DFT results

compound	symmetry	method	volume per atom [Å^3/atom]
Ta₂Au₂C	No. 166	vdW-DF3-opt2	15.3